We ran DFT (PBE) on ordered Zr0.25Ti0.75O2 (C222) and found that its formation energy referenced to the I41/amd phases of TiO2 and ZrO2 is 16.02 meV atom⁻¹.